## amorphous Ga2O3, reaction Ga-O + H2O → Ga-OH + H-O of one molecule with one Ga-O bond, at one 1.89 Å bond picked for a low transition state, with the attacked Ga bonded to 5 O, and the leaving O to 3 Ga at angles of 103° and 118° to the bond, at the transition state
r2SCAN+rVV10 results
remark: a learned potential made the glass
Bader charge of the attacked Ga: 1.96 e
Bader charge of the leaving O: -1.26 e
Bader charge of the molecule's O: -1.30 e
Bader charge of the transferred H: 0.65 e